Computed values

Crystal & Space group & Functional & Result \\
\hline
Ta2Co2AlSb & I-42d & r²SCAN & square root of the per-axis mean-square displacement (MSD) of Ta at 298 K 0.055 Å; square root of the per-axis mean-square displacement (MSD) of Co at 298 K 0.057 Å; square root of the per-axis mean-square displacement (MSD) of Al at 298 K 0.066 Å; square root of the per-axis mean-square displacement (MSD) of Sb at 298 K 0.056 Å \\
RbCdPO$_4$ & P2$_1$/m, No. 11 & r²SCAN & square root of the per-axis mean-square displacement (MSD) of Rb at 298 K 0.138 Å; square root of the per-axis mean-square displacement (MSD) of Cd at 298 K 0.112 Å; square root of the per-axis mean-square displacement (MSD) of P at 298 K 0.101 Å; square root of the per-axis mean-square displacement (MSD) of O at 298 K 0.127 Å \\
Ag$_3$(SeO$_4$)F & P-43m, No. 215 & r²SCAN & square root of the per-axis mean-square displacement (MSD) of Ag at 298 K 0.224 Å; square root of the per-axis mean-square displacement (MSD) of Se at 298 K 0.173 Å; square root of the per-axis mean-square displacement (MSD) of O at 298 K 0.219 Å; square root of the per-axis mean-square displacement (MSD) of F at 298 K 0.210 Å \\
ZrRuI6 & P31m & r2SCAN+rVV10 & square root of the per-axis mean-square displacement (MSD) of Zr at 298 K 0.124 Å; square root of the per-axis mean-square displacement (MSD) of Ru at 298 K 0.118 Å; square root of the per-axis mean-square displacement (MSD) of I at 298 K 0.148 Å \\
CuHg$_2$GaTe$_4$ & I-42m, No. 121 & r2SCAN+rVV10 & square root of the per-axis mean-square displacement (MSD) of Cu at 298 K 0.144 Å; square root of the per-axis mean-square displacement (MSD) of Hg at 298 K 0.169 Å; square root of the per-axis mean-square displacement (MSD) of Ga at 298 K 0.123 Å; square root of the per-axis mean-square displacement (MSD) of Te at 298 K 0.123 Å \\
lithium calcium germanate & I-42m, No. 121 & r²SCAN & square root of the per-axis mean-square displacement (MSD) of Li at 298 K 0.102 Å; square root of the per-axis mean-square displacement (MSD) of Ca at 298 K 0.089 Å; square root of the per-axis mean-square displacement (MSD) of Ge at 298 K 0.066 Å; square root of the per-axis mean-square displacement (MSD) of O at 298 K 0.087 Å \\
caesium tetrachlorocobaltate & Pnma, No. 62 & r2SCAN+U+rVV10 & square root of the per-axis mean-square displacement (MSD) of Cs at 298 K 0.182 Å; square root of the per-axis mean-square displacement (MSD) of Co at 298 K 0.146 Å; square root of the per-axis mean-square displacement (MSD) of Cl at 298 K 0.195 Å \\
ZnAlON & Pca2$_1$, No. 29 & r²SCAN & square root of the per-axis mean-square displacement (MSD) of Zn at 298 K 0.091 Å; square root of the per-axis mean-square displacement (MSD) of Al at 298 K 0.065 Å; square root of the per-axis mean-square displacement (MSD) of O at 298 K 0.075 Å; square root of the per-axis mean-square displacement (MSD) of N at 298 K 0.080 Å \\
palladium(II) diphosphate & C2/c, No. 15 & r²SCAN & square root of the per-axis mean-square displacement (MSD) of Pd at 298 K 0.076 Å; square root of the per-axis mean-square displacement (MSD) of P at 298 K 0.075 Å; square root of the per-axis mean-square displacement (MSD) of O at 298 K 0.100 Å \\
MoPt2-type VNi$_2$ & - & r²SCAN & square root of the per-axis mean-square displacement (MSD) of V at 298 K 0.068 Å; square root of the per-axis mean-square displacement (MSD) of Ni at 298 K 0.067 Å \\
BaNi$_2$Al$_9$ & P6/mmm, No. 191 & r²SCAN & square root of the per-axis mean-square displacement (MSD) of Ba at 298 K 0.106 Å; square root of the per-axis mean-square displacement (MSD) of Ni at 298 K 0.070 Å; square root of the per-axis mean-square displacement (MSD) of Al at 298 K 0.091 Å \\
ZrNi$_2$Si$_2$ & I4/mmm, No. 139 & r²SCAN & square root of the per-axis mean-square displacement (MSD) of Zr at 298 K 0.067 Å; square root of the per-axis mean-square displacement (MSD) of Ni at 298 K 0.070 Å; square root of the per-axis mean-square displacement (MSD) of Si at 298 K 0.067 Å \\
Ba$_4$CuSb$_3$O$_{12}$ & Im-3m, No. 229 & r²SCAN & square root of the per-axis mean-square displacement (MSD) of Ba at 298 K 0.081 Å; square root of the per-axis mean-square displacement (MSD) of Cu at 298 K 0.105 Å; square root of the per-axis mean-square displacement (MSD) of Sb at 298 K 0.056 Å; square root of the per-axis mean-square displacement (MSD) of O at 298 K 0.093 Å \\
Zr9S2 & I41/amd & r²SCAN & square root of the per-axis mean-square displacement (MSD) of Zr at 298 K 0.076 Å; square root of the per-axis mean-square displacement (MSD) of S at 298 K 0.076 Å \\
CdBeTe$_2$ & Pmc2$_1$, No. 26 & r2SCAN+rVV10 & square root of the per-axis mean-square displacement (MSD) of Cd at 298 K 0.130 Å; square root of the per-axis mean-square displacement (MSD) of Be at 298 K 0.120 Å; square root of the per-axis mean-square displacement (MSD) of Te at 298 K 0.107 Å \\
stannite Cu$_2$CdSiTe$_4$ & I-42m, No. 121 & r2SCAN+rVV10 & square root of the per-axis mean-square displacement (MSD) of Cu at 298 K 0.133 Å; square root of the per-axis mean-square displacement (MSD) of Cd at 298 K 0.134 Å; square root of the per-axis mean-square displacement (MSD) of Si at 298 K 0.100 Å; square root of the per-axis mean-square displacement (MSD) of Te at 298 K 0.107 Å \\
brownmillerite-type Ca$_2$MnFeO$_5$ & - & r2SCAN+U & square root of the per-axis mean-square displacement (MSD) of Ca at 298 K 0.086 Å; square root of the per-axis mean-square displacement (MSD) of Mn at 298 K 0.066 Å; square root of the per-axis mean-square displacement (MSD) of Fe at 298 K 0.072 Å; square root of the per-axis mean-square displacement (MSD) of O at 298 K 0.089 Å \\
6R-calcium disilicide & R-3m, No. 166 & r²SCAN & square root of the per-axis mean-square displacement (MSD) of Ca at 298 K 0.094 Å; square root of the per-axis mean-square displacement (MSD) of Si at 298 K 0.084 Å \\
La2YScSe6 & P21/c & r2SCAN+rVV10 & square root of the per-axis mean-square displacement (MSD) of La at 298 K 0.108 Å; square root of the per-axis mean-square displacement (MSD) of Y at 298 K 0.094 Å; square root of the per-axis mean-square displacement (MSD) of Sc at 298 K 0.095 Å; square root of the per-axis mean-square displacement (MSD) of Se at 298 K 0.106 Å \\
Mg$_2$TaN$_3$ & Cmc2$_1$, No. 36 & r²SCAN & square root of the per-axis mean-square displacement (MSD) of Mg at 298 K 0.078 Å; square root of the per-axis mean-square displacement (MSD) of Ta at 298 K 0.060 Å; square root of the per-axis mean-square displacement (MSD) of N at 298 K 0.076 Å \\
KLiHfF$_6$ & P-31c, No. 163 & r²SCAN & square root of the per-axis mean-square displacement (MSD) of K at 298 K 0.156 Å; square root of the per-axis mean-square displacement (MSD) of Li at 298 K 0.166 Å; square root of the per-axis mean-square displacement (MSD) of Hf at 298 K 0.130 Å; square root of the per-axis mean-square displacement (MSD) of F at 298 K 0.169 Å \\
CN & Pnnm, No. 58 & r²SCAN & square root of the per-axis mean-square displacement (MSD) of C at 298 K 0.045 Å; square root of the per-axis mean-square displacement (MSD) of N at 298 K 0.048 Å \\
CaYAsSe & R3m & r2SCAN+rVV10 & square root of the per-axis mean-square displacement (MSD) of Ca at 298 K 0.089 Å; square root of the per-axis mean-square displacement (MSD) of Y at 298 K 0.079 Å; square root of the per-axis mean-square displacement (MSD) of As at 298 K 0.078 Å; square root of the per-axis mean-square displacement (MSD) of Se at 298 K 0.084 Å \\
Bi2FeAlO6 & R3 & r2SCAN+U & square root of the per-axis mean-square displacement (MSD) of Bi at 298 K 0.083 Å; square root of the per-axis mean-square displacement (MSD) of Fe at 298 K 0.073 Å; square root of the per-axis mean-square displacement (MSD) of Al at 298 K 0.069 Å; square root of the per-axis mean-square displacement (MSD) of O at 298 K 0.085 Å \\
K$_3$AuSn$_4$ & Pmmn, No. 59 & r²SCAN & square root of the per-axis mean-square displacement (MSD) of K at 298 K 0.210 Å; square root of the per-axis mean-square displacement (MSD) of Au at 298 K 0.155 Å; square root of the per-axis mean-square displacement (MSD) of Sn at 298 K 0.157 Å \\
weberite-type Nd$_3$NbO$_7$ & Pnma, No. 62 & r²SCAN & square root of the per-axis mean-square displacement (MSD) of Nd at 298 K 0.073 Å; square root of the per-axis mean-square displacement (MSD) of Nb at 298 K 0.065 Å; square root of the per-axis mean-square displacement (MSD) of O at 298 K 0.096 Å \\
CuCrTeO6 & P42nm & r²SCAN & square root of the per-axis mean-square displacement (MSD) of Cu at 298 K 0.061 Å; square root of the per-axis mean-square displacement (MSD) of Cr at 298 K 0.058 Å; square root of the per-axis mean-square displacement (MSD) of Te at 298 K 0.052 Å; square root of the per-axis mean-square displacement (MSD) of O at 298 K 0.079 Å \\
Y(CN$_2$)F & P2$_1$/m, No. 11 & r²SCAN & square root of the per-axis mean-square displacement (MSD) of Y at 298 K 0.071 Å; square root of the per-axis mean-square displacement (MSD) of C at 298 K 0.079 Å; square root of the per-axis mean-square displacement (MSD) of N at 298 K 0.089 Å; square root of the per-axis mean-square displacement (MSD) of F at 298 K 0.092 Å \\
Ag2Sc2ZrS6 & P-31m & r²SCAN & square root of the per-axis mean-square displacement (MSD) of Ag at 298 K 0.184 Å; square root of the per-axis mean-square displacement (MSD) of Sc at 298 K 0.092 Å; square root of the per-axis mean-square displacement (MSD) of Zr at 298 K 0.096 Å; square root of the per-axis mean-square displacement (MSD) of S at 298 K 0.094 Å \\
Co$_3$Ga$_2$Ge & Cmmm, No. 65 & r²SCAN & square root of the per-axis mean-square displacement (MSD) of Co at 298 K 0.078 Å; square root of the per-axis mean-square displacement (MSD) of Ga at 298 K 0.069 Å; square root of the per-axis mean-square displacement (MSD) of Ge at 298 K 0.068 Å \\
BaAg$_2$O$_4$ & I4$_1$/a, No. 88 & r²SCAN & square root of the per-axis mean-square displacement (MSD) of Ag at 298 K 0.077 Å; square root of the per-axis mean-square displacement (MSD) of Ba at 298 K 0.091 Å; square root of the per-axis mean-square displacement (MSD) of O at 298 K 0.097 Å \\
V$_8$C$_7$ & P4$_3$32, No. 212 & r²SCAN & square root of the per-axis mean-square displacement (MSD) of V at 298 K 0.050 Å; square root of the per-axis mean-square displacement (MSD) of C at 298 K 0.056 Å \\